Calculated properties

Crystal	Case	Theory	Remark	Result
a-Ga$_{2}$O$_{3}$	Ga atom (bonded to 4 O; to 5 O without the defect; 3.69 Å from the defect) at an O vacancy (charge +2; the missing O was bonded to 3 Ga; nearest metals Ga at 2.4 Å, Ga at 2.4 Å, Ga at 3.0 Å, Ga at 3.2 Å and Ga at 3.5 Å)	HSE06 on r²SCAN geometries	such values missed their lab check; a learned potential made the glass; includes a lasting rearrangement of the glass	quadrupole coupling C_Q of ⁷¹Ga -21.5 MHz
amorphous Ga-Zn-O with Ga:Zn = 5:1	Ga atom (bonded to 4 O; 3.91 Å from the defect) at an O vacancy holding one H (charge -1; as H on metal; the missing O was bonded to 3 Ga; nearest metals Ga at 1.5 Å, Ga at 1.7 Å, Ga at 2.1 Å, Ga at 3.2 Å and Ga at 3.4 Å)	LAK on r²SCAN geometries	such values missed their lab check; a learned potential made the glass; metals trap two of the electrons, and in HSE06 such forms are almost never as stable as charge +1	quadrupole coupling C_Q of ⁷¹Ga -6.8 MHz
amorphous InGaZnO_x (In/Ga/Zn molar ratio 1/3/6)	Ga atom (bonded to 4 O at 1.80 to 1.87 Å) (the 4th highest in coupling of 4 such), defect-free, quenched sample 3	r2SCAN	such values missed their lab check; a learned potential made the glass	quadrupole coupling C_Q of ⁷¹Ga 11.6 MHz; field-gradient asymmetry η 0.79
a-InGaZnO$_{4}$	Ga atom (neighbours O at 1.83, 1.83 and 1.88 Å; H at 1.55 Å; nearest metal Zn at 2.90 Å; 1.55 Å from the defect) at an O vacancy holding one H (charge -1; as H on metal; the missing O was bonded to 1 In, 1 Ga and 2 Zn; nearest metals Ga at 2.0 Å, In at 2.1 Å, Zn at 2.3 Å, Zn at 2.4 Å and In at 3.6 Å)	r2SCAN	such values missed their lab check; a learned potential made the glass; it may ionize in a larger cell; metals trap two of the electrons, and in HSE06 such forms are almost never as stable as charge +1	quadrupole coupling C_Q of ⁷¹Ga -26.9 MHz; field-gradient asymmetry η 0.08
amorphous In-Ga-Zn oxide (In:Ga:Zn = 2:1:1)	Ga atom (bonded to 5 O at 1.84 to 2.20 Å), defect-free, quenched sample 6	LAK on r²SCAN geometries	such values missed their lab check; a learned potential made the glass	quadrupole coupling C_Q of ⁷¹Ga -8.0 MHz
amorphous Ga-Zn oxide (Ga:Zn = 1:5)	Ga atom (bonded to 4 O; 3.06 Å from the defect) at an O vacancy holding one H (charge -1; as H on metal; the missing O was bonded to 4 Zn; nearest metals Zn at 1.7 Å, Zn at 2.1 Å, Zn at 2.2 Å, Zn at 2.7 Å and Ga at 3.1 Å)	HSE06 on r²SCAN geometries	such values missed their lab check; a learned potential made the glass; it may ionize in a larger cell; metals trap two of the electrons, and in HSE06 such forms are almost never as stable as charge +1	quadrupole coupling C_Q of ⁷¹Ga -19.4 MHz
amorphous In-Ga-Zn oxide (In:Ga:Zn = 2:3:1)	Ga atom (bonded to 6 O; to 5 O without the defect; 2.44 Å from the defect) at interstitial H (charge -1; as a hydroxyl; nearest metals Ga at 2.3 Å, Ga at 2.4 Å, Ga at 2.5 Å, In at 2.5 Å and In at 2.8 Å)	LAK on r²SCAN geometries	such values missed their lab check; a learned potential made the glass; it may ionize in a larger cell; metals trap two of the electrons, and in HSE06 such forms are almost never as stable as charge +1	quadrupole coupling C_Q of ⁷¹Ga 12.8 MHz
amorphous InGaZnO_x (In/Ga/Zn molar ratio 3/1/2)	Ga atom (bonded to 5 O; 2.43 Å from the defect) at an O vacancy holding one H (charge +1; as H on metal; the missing O was bonded to 2 In and 1 Ga; nearest metals In at 2.0 Å, In at 2.4 Å, Ga at 2.4 Å, Ga at 3.2 Å and Zn at 3.5 Å)	r2SCAN	such values missed their lab check; a learned potential made the glass	quadrupole coupling C_Q of ⁷¹Ga 19.6 MHz; field-gradient asymmetry η 0.77
amorphous InGaZnO_x (In/Ga/Zn molar ratio 4/2/3)	Ga atom (with a share of the trapped electrons; neighbours O at 1.91, 1.95, 1.95 and 2.03 Å; nearest metal Ga at 2.77 Å; 1.9 Å from the defect) at an O vacancy (charge 0; the missing O was bonded to 2 In and 2 Ga; nearest metals Ga at 1.5 Å, Ga at 1.9 Å, In at 2.4 Å, In at 2.5 Å and Zn at 3.5 Å)	r2SCAN	such values missed their lab check; a learned potential made the glass; it may ionize in a larger cell	quadrupole coupling C_Q of ⁷¹Ga -10.0 MHz; field-gradient asymmetry η 0.24
amorphous InGaZnO_x (In/Ga/Zn molar ratio 1/1/2)	Ga atom (bonded to 4 O; 3.56 Å from the defect) at an O vacancy holding two H (charge +2; as one H on metal and a hydroxyl; the missing O was bonded to 1 In, 1 Ga and 2 Zn; nearest metals In at 2.0 Å, Zn at 2.2 Å, Zn at 2.4 Å, Ga at 2.6 Å and Zn at 3.5 Å)	LAK on r²SCAN geometries	such values missed their lab check; a learned potential made the glass; includes a lasting rearrangement of the glass	quadrupole coupling C_Q of ⁷¹Ga 26.0 MHz
amorphous In-Ga oxide (In:Ga = 1:1)	Ga atom (bonded to 5 O; 3.68 Å from the defect) at interstitial H (charge -1; as a hydroxyl; nearest metals Ga at 2.5 Å, In at 2.6 Å, Ga at 2.8 Å, In at 3.2 Å and In at 3.3 Å)	LAK on r²SCAN geometries	such values missed their lab check; a learned potential made the glass; metals trap two of the electrons, and in HSE06 such forms are almost never as stable as charge +1	quadrupole coupling C_Q of ⁷¹Ga 16.8 MHz
amorphous In-Ga-Zn oxide (In:Ga:Zn = 1:3:2)	Ga atom (bonded to 5 O at 1.87 to 2.22 Å), defect-free, quenched sample 2	r2SCAN	such values missed their lab check; a learned potential made the glass	quadrupole coupling C_Q of ⁷¹Ga 38.8 MHz; field-gradient asymmetry η 0.30
amorphous InGaZnO_x (In/Ga/Zn molar ratio 10/1/1)	Ga atom (bonded to 4 O; 2.62 Å from the defect) at interstitial H (charge +1; as a hydroxyl; nearest metals Zn at 2.4 Å, In at 2.6 Å, Ga at 2.6 Å, In at 2.7 Å and In at 2.8 Å)	HSE06 on r²SCAN geometries	such values missed their lab check; a learned potential made the glass	quadrupole coupling C_Q of ⁷¹Ga 12.2 MHz
amorphous InGaZnO_x (In/Ga/Zn molar ratio 3/2/1)	Ga atom (bonded to 4 O; 3.85 Å from the defect) at an O vacancy (charge 0; the missing O was bonded to 2 In and 2 Ga; nearest metals In at 1.9 Å, Ga at 2.2 Å, In at 2.3 Å, Ga at 2.4 Å and In at 2.9 Å)	HSE06 on r²SCAN geometries	such values missed their lab check; a learned potential made the glass; the sign means little, as η is near 1	quadrupole coupling C_Q of ⁷¹Ga -15.9 MHz
amorphous In-Ga-O with In:Ga = 1:5	Ga atom (with a share of the trapped electrons; neighbours O at 1.84, 1.90 and 1.94 Å; nearest metal Ga at 2.55 Å; 4.61 Å from the defect) at an O vacancy holding one H (charge -1; as H on metal; the missing O was bonded to 3 Ga; nearest metals Ga at 2.1 Å, Ga at 2.2 Å, Ga at 2.3 Å, Ga at 3.1 Å and Ga at 3.7 Å)	r2SCAN	such values missed their lab check; a learned potential made the glass; metals trap two of the electrons, and in HSE06 such forms are almost never as stable as charge +1; includes a lasting rearrangement of the glass; the sign means little, as η is near 1	quadrupole coupling C_Q of ⁷¹Ga -17.0 MHz; field-gradient asymmetry η 0.99
amorphous InGaZnO_x (In/Ga/Zn molar ratio 2/1/2)	Ga atom (bonded to 4 O; 3.61 Å from the defect) at an O vacancy holding one H (charge +1; as H on metal; the missing O was bonded to 1 In, 1 Ga and 1 Zn; nearest metals Ga at 1.6 Å, Zn at 2.0 Å, In at 2.4 Å, Zn at 3.5 Å and Zn at 3.7 Å)	HSE06 on r²SCAN geometries	such values missed their lab check; a learned potential made the glass	quadrupole coupling C_Q of ⁷¹Ga -21.5 MHz